## CF2C(O)CC(CF2)O* → CF2C(O)CC(CF)O* + F* step on a η2-CuAl(001) slab with Al/Cu termination, Miller indices referred to axes b < c < a
harmonic transition-state theory on optB88-vdW//rev-vdW-DF2 results
remark: the same calculation in rev-vdW-DF2 missed its lab check on barriers; the saddle has no imaginary mode on a rigid slab
log10 of the forward rate constant in s⁻¹ at 200 °C: 10.1
log10 of the forward rate constant in s⁻¹ at 300 °C: 10.4
log10 of the forward rate constant in s⁻¹ at 400 °C: 10.7
log10 of the reverse reaction rate per site in s⁻¹ at unit coverages and 300 °C: -5.2

## gas-phase dissociation AlMe2(OtBu) → AlMe2 + OtBu
CCSD(T)//ωB97X-D3(BJ) results
remark: not checked against measurements
bond dissociation energy at 0 K: 5.19 eV

## magnesium oxide (MgO) [Fm-3m, #225], Na_{Mg}–Ga_{Mg} center, charge -1, spin 1/2, about C2v symmetry, nucleus: Na with 6 O at 2.21 to 2.23 Å, part of the defect, 2.89 Å from the atom with the most spin
r2SCAN on HSE06 geometries results
remark: this charge is never the stable one
C_Q(²³Na): 0.49 MHz
site spin magnetisation (Voronoi-cell integration): 0.001 electrons

## La2O3(0001) (hexagonal phase, clean surface), O atom (bonded to H and C, and to 2 La of the surface) of intact adsorbed HCOOH, surface coverage 0.83 nm⁻²
PBEsol ΔSCF on r2SCAN+rVV10 geometries results
remark: its lab check passed, but had no case like this; the substrate's O line converged slowly; at best metastable, as a reacted form is lower; a bond of the surface opens; a little less sure, as it converged slowly
ΔBE(O 1s) vs. the substrate peak: 3.61 eV

## scandium and hydrogen co-doped monoclinic ZrO2 (P21/c) with cation-site and anion-site dopant fractions of 3.12% and 1.56% respectively, fully relaxed, single Zr31ScO63H SQS
DFT-r2SCAN results
remark: not checked against measurements
energy referenced to the polar Pca21 structure: -52.4 meV per formula unit

## bare TiN(100), reaction CoCp(CO)2 → Co(C5H5)(CO)* + CO* (dissociative adsorption), 1.16 nm² cell
transition-state theory on r2SCAN+rVV10 results
remark: this method missed its lab check on barriers; its electronic state is in doubt
log10 of the rate constant in s⁻¹ from the adsorbed state at 100 °C: 9.0
log10 of the rate constant in s⁻¹ from the adsorbed state at 200 °C: 9.9
log10 of the rate constant in s⁻¹ from the adsorbed state at 300 °C: 10.5
log10 of the rate constant in s⁻¹ from the adsorbed state at 400 °C: 11.0

## monoclinic ZrO2 [P21/c], La on Zr's site next to Ti on Zr's site, charge -2, spin 1/2, about C1 symmetry, nucleus: O with 1 Ti at 2.02 Å and 2 Zr at 2.02 to 2.14 Å, 2.02 Å from the atom with the most spin
r2SCAN on HSE06 geometries results
oxygen-17 quadrupole coupling constant (QCC): -0.49 MHz
site spin magnetisation (Voronoi-cell integration): 0.007 electrons

## reaction Ru(chd)(CO)3* → Ru(CO)3* + chd* on Al-terminated RuAl(100) precovered with 22.3 Ru per nm², 1.61 nm² cell, chd: 1,3-cyclohexadiene
harmonic transition-state theory on r2SCAN+rVV10//rev-vdW-DF2 results
remark: the same calculation in rev-vdW-DF2 missed its lab check on clean surfaces' barriers; the barrier may be too high, as the path starts above the reactants' lowest state; may include the slab's own magnetism; the program warned about an electronic state; the search may have missed a lower arrangement of the layer; may be too fast, as any rise to the separated fragments isn't counted
log10 of the reaction probability per gas-surface collision at 300 °C: 0.0